Computed values

With ωB97X-D3(BJ), we obtain for gaseous WH2Cl4⁺ (doublet, rearranged, cation of: tetrachlorodihydridotungsten) a minimum Hirshfeld spin population on any Cl atom of 0.04 and a max. Hirshfeld spin on any one Cl atom of 0.10. Calculations on gaseous WHCl4 (name: tetrachlorohydridotungsten) with ωB97X-D3(BJ) yield a minimum Hirshfeld spin population on any Cl atom of 0.02 and a max. Hirshfeld spin on any one Cl atom of 0.08.